DFT results

| Compound | Case | Theory | Remark | Bond dissociation energy at 0 K [eV] |
|---|---|---|---|---|
| reaction CHF₂O(g) → CHF₂(g) + O(g) | parent molecule: difluoromethoxy radical | CCSD(T)//ωB97X-D3(BJ) | not checked against measurements | 4.19 |
| the gas-phase dissociation PO2H → P(O)H + O | - | ωB97M-V//ωB97X-D3(BJ) | not checked against measurements | 5.72 |
| gas-phase dissociation BMe2(OEt) → BMe(OEt) + CH3 | - | r2SCAN-D4//ωB97X-D3(BJ) | not checked against measurements | 4.02 |
| the gas-phase dissociation MeSO3H → CH3SO2 + OH | parent molecule: methanesulfonic acid | PBE0-D3(BJ)//ωB97X-D3(BJ) | not checked against measurements | 3.63 |
| H₃PO₄ → PO(OH)₂ + OH (gas phase) | parent molecule: phosphoric acid | B2GP-PLYP-D3(BJ)//ωB97X-D3(BJ) | not checked against measurements | 5.08 |
| MoCl₅(NCO) → MoCl₅ + NCO (gas phase) | - | PBE0-D3(BJ)//ωB97X-D3(BJ) | not checked against measurements | 1.67 |
| RhCl(CO)₃ → RhCl(CO)₂ + CO (gas phase) | - | B2GP-PLYP-D3(BJ)//ωB97X-D3(BJ) | not checked against measurements | 1.40 |
| reaction YOF(g) → YF(g) + O(g) | - | ωB97M-V//ωB97X-D3(BJ) | not checked against measurements | 6.05 |
| Co(SiCl₃)(CO)₄ → Co(SiCl₃)(CO)₃ + CO (gas phase) | - | r2SCAN-D4//ωB97X-D3(BJ) | not checked against measurements | 1.73 |
| the gas-phase dissociation AcOMe → OAc + CH3 | parent molecule: methyl acetate | r2SCAN-D4//ωB97X-D3(BJ) | not checked against measurements | 3.19 |
| reaction MoFCl₅(g) → MoFCl₄(g) + Cl(g) | - | B2GP-PLYP-D3(BJ)//ωB97X-D3(BJ) | not checked against measurements | 1.63 |
| reaction BOCl₂(g) → BOCl(g) + Cl(g) | - | CCSD(T)//ωB97X-D3(BJ) | not checked against measurements | 0.96 |
| the gas-phase dissociation Ti(NHMe)4 → Ti(NHMe)3 + NHMe | - | PBE0-D3(BJ)//ωB97X-D3(BJ) | not checked against measurements | 3.35 |
| gas-phase dissociation c-C4H2F4 → C4H2F3 (SMILES F[C]1C=CC1(F)F) + F | parent molecule: 3,3,4,4-tetrafluorocyclobutene | B2GP-PLYP-D3(BJ)//ωB97X-D3(BJ) | not checked against measurements | 4.85 |
| the gas-phase dissociation SiH2FCl → SiHFCl + H | - | ωB97M-V//ωB97X-D3(BJ) | not checked against measurements | 4.00 |
| gas-phase dissociation Pt(MeCp)Me3 → Pt(MeCp)Me2 + CH3 | - | PBE0-D3(BJ)//ωB97X-D3(BJ) | not checked against measurements | 2.17 |
| gas-phase dissociation ZrCpMe → ZrMe + Cp | - | PBE0-D3(BJ)//ωB97X-D3(BJ) | not checked against measurements; a ground state's spin is unsure | 4.62 |
| the gas-phase dissociation GeOCl → GeO + Cl | - | B2GP-PLYP-D3(BJ)//ωB97X-D3(BJ) | not checked against measurements | 1.10 |
| the gas-phase dissociation RuCl(NH2) → RuCl + NH2 | - | PBE0-D3(BJ)//ωB97X-D3(BJ) | not checked against measurements | 3.06 |
| reaction SiCl₃(O₂CH)(g) → SiCl₂(O₂CH)(g) + Cl(g) | - | PBE0-D3(BJ)//ωB97X-D3(BJ) | not checked against measurements | 4.64 |
| the gas-phase dissociation MoF5(NCO) → MoF5 + NCO | - | r2SCAN-D4//ωB97X-D3(BJ) | not checked against measurements | 2.84 |
| reaction GaF₂Br(g) → GaF₂(g) + Br(g) | - | PBE0-D3(BJ)//ωB97X-D3(BJ) | not checked against measurements | 3.52 |
| BBr₃(CO) → BBr₃ + CO (gas phase) | - | PBE0-D3(BJ)//ωB97X-D3(BJ) | not checked against measurements | 0.26 |
| reaction GaFCl₂(g) → GaFCl(g) + Cl(g) | - | ωB97M-V//ωB97X-D3(BJ) | not checked against measurements | 4.10 |
| gas-phase dissociation Si(SiMe3)F2 → Si(SiMe3)F + F | - | r2SCAN-D4//ωB97X-D3(BJ) | not checked against measurements | 5.86 |
| unimolecular decomposition of C₂H₄ to 2 CH₂ in the gas phase | parent molecule: ethylene | ωB97M-V//ωB97X-D3(BJ) | not checked against measurements | 7.45 |
| the gas-phase dissociation Sn(OAc) → Sn + OAc | - | PBE0-D3(BJ)//ωB97X-D3(BJ) | not checked against measurements; an atom's spin-orbit lowering may be too small | 3.90 |
| gas-phase dissociation Mo(allyl)(CO)2 → Mo(allyl)(CO) + CO | - | B2GP-PLYP-D3(BJ)//ωB97X-D3(BJ) | not checked against measurements; a ground state's spin is unsure; spin-contaminated | 1.93 |
| the gas-phase dissociation CrO2 → CrO + O | - | B2GP-PLYP-D3(BJ)//ωB97X-D3(BJ) | not checked against measurements; the double hybrid and the other functionals disagree; spin-contaminated | 6.05 |
| Co(OH)₂ → Co(OH) + OH (gas phase) | - | B2GP-PLYP-D3(BJ)//ωB97X-D3(BJ) | not checked against measurements | 4.50 |
| gas-phase dissociation SnEtCl2 → SnEtCl + Cl | - | B2GP-PLYP-D3(BJ)//ωB97X-D3(BJ) | not checked against measurements | 2.56 |
| gas-phase dissociation SnH2(NMe2) → SnH2 + NMe2 | - | ωB97M-V//ωB97X-D3(BJ) | not checked against measurements | 1.55 |